- NiRh5In6 in P2/m: DFT (r2SCAN) width of the hyperbolic frequency range 0.00 eV, average interband ε₂ between 800 and 2500 nm 19
- BaPd2Si in R-3m: DFT (r2SCAN) width of the hyperbolic frequency range 0.88 eV, average interband ε₂ between 800 and 2500 nm 7.7
- SrAg3S3 in R-3: DFT (r2SCAN) width of the hyperbolic frequency range 0.38 eV, average interband ε₂ between 800 and 2500 nm 4.5
- Zr$_5$Ni$_2$Rh in I4/mcm: DFT (r2SCAN) width of the hyperbolic frequency range 0.00 eV, average interband ε₂ between 800 and 2500 nm 59